First-principles data

According to r²SCAN, a (01$\bar{1}$5) slab of NbV$_2$C$_2$ [R$\bar{3}$m, No. 166] has a surface energy per unit area of 2.03 J m-2.